initially clean Mo(110) with 1.2 S atoms added per nm², recoil ejection of S from the surface, topmost S, bonded to 4 Mo atoms of the slab, initial velocity along the outward normal, 0.84 nm² supercell, T = 0 K / r2SCAN / pre-kick mean S-Mo bond length to the surface: 2.58 Å / Bader effective charge of the struck sulfur atom before momentum transfer: -0.83 e / avg. Bader charge (bonded Mo neighbors, pre-kick): 0.13 e